Computed values

Calculations on Bi2Sr3Na3P (P-62m) with r2SCAN+rVV10 yield a V/N of 30 Å³/atom.
Calculations on Zn2IrGe (P6_3/mmc) with r2SCAN yield a V/N of 15 Å³/atom.
Calculations on Ga4AuPd3La2 (P-4m2) with r2SCAN yield a V/N of 20 Å³/atom.
With r2SCAN, we obtain for CsBa2ReO6 (R-3) a V/N of 18 Å³/atom.
With r2SCAN+U, we obtain for LaNiPoO6 (C2) a V/N of 14 Å³/atom.
Calculations on Au2CuPt3 (P-3m1) with r2SCAN yield a V/N of 15 Å³/atom.
Calculations on Ti4Ni3SrO12 (Im-3) with r2SCAN+U yield a V/N of 10 Å³/atom.
Calculations on Co8CrHf3 (R3m) with r2SCAN yield a V/N of 13 Å³/atom.
Calculations on MnMoLaSi2 (I-4m2) with r2SCAN yield a V/N of 19 Å³/atom.
Calculations on CaGdAl3O7 (P21) with r2SCAN yield a V/N of 13 Å³/atom.
With r2SCAN, we obtain for Fe5Ni7 (C2/m) a V/N of 11 Å³/atom.
Calculations on MnFe2Pt9 (P4/mmm) with r2SCAN yield a V/N of 15 Å³/atom.
Calculations on TaNp2UN4 (P2/m) with r2SCAN yield a V/N of 13 Å³/atom.
With r2SCAN, we obtain for NbV5Mo4 (P4/mmm) a V/N of 15 Å³/atom.
Calculations on HgAg2Br3Cl (Cm) with r2SCAN+rVV10 yield a V/N of 26 Å³/atom.
Calculations on AlMg3 (Imm2) with r2SCAN yield a V/N of 21 Å³/atom.
Calculations on HoNaFr2Cl6 (Fm-3m) with r2SCAN+rVV10 yield a V/N of 30 Å³/atom.
Calculations on VPdPt2 (P4/mmm) with r2SCAN yield a V/N of 15 Å³/atom.
Calculations on In2Zn4Zr3 (C2/m) with r2SCAN yield a V/N of 19 Å³/atom.
With r2SCAN+U, we obtain for Ba3Cr2NpO9 (P-3m1) a V/N of 14 Å³/atom.
Calculations on IrY6Si2 (P-62m) with r2SCAN yield a V/N of 25 Å³/atom.
Calculations on Y6Zn5Ga (Cmmm) with r2SCAN yield a V/N of 23 Å³/atom.
Calculations on Cr2La2SrO7 (I4/mmm) with r2SCAN+U yield a V/N of 13 Å³/atom.
With r2SCAN, we obtain for Fe3Pt4Ga (Pmmm) a V/N of 14 Å³/atom.
Calculations on PaY3Li3S8 (R-3m) with r2SCAN yield a V/N of 22 Å³/atom.
Calculations on RuBr2Cl2 (Cmmm) with r2SCAN+rVV10 yield a V/N of 25 Å³/atom.
Calculations on Li2MnCO7S (P2_1/m) with r2SCAN+U yield a V/N of 12 Å³/atom.
With r2SCAN+rVV10, we obtain for TcFr2Cl6 (Fm-3m) a V/N of 31 Å³/atom.
With r2SCAN, we obtain for Sc4BSe3 (Cmmm) a V/N of 19 Å³/atom.
Calculations on HfZrSnC (P-6m2) with r2SCAN yield a V/N of 18 Å³/atom.
With r2SCAN, we obtain for Pt5Sc4Sr (P4/mmm) a V/N of 19 Å³/atom.
With r2SCAN+rVV10, we obtain for N2H8CrO4 (C2/m) a V/N of 8 Å³/atom.